compound & symmetry & functional & remark & magnetic moment per atom [μB/atom] \\
\hline
Sr$_{4}$Dy$_{2}$NiAl$_{2}$O$_{11}$ & No. 71 & r2SCAN & 4f moments left out & 0.0 \\
titanium tantalum iron antimonide TiTa$_{4}$Fe$_{6}$Sb$_{5}$ & No. 1 & r2SCAN & - & 0.0 \\
yttrium tungstate (Y$_{2}$W$_{3}$O$_{12}$) & No. 138 & r2SCAN0 & - & 0.0 \\
Ba2WO5 & P4mm & r2SCAN & - & 0.0 \\
cobalt aluminum rhodium sulfide Co$_{2}$AlRh$_{3}$S$_{8}$ & No. 160 & r2SCAN+rVV10 & the magnetic order is undecided & 0.0 \\
ordered In$_{0.5}$Ga$_{0.5}$P & No. 216 & HSE06 & - & 0.0 \\
InGaGeAs2 & Imm2 & r2SCAN+rVV10 & - & 0.0 \\
bismuth telluride BiTe$_{2}$ & No. 164 & rev-vdW-DF2 & - & 0.0 \\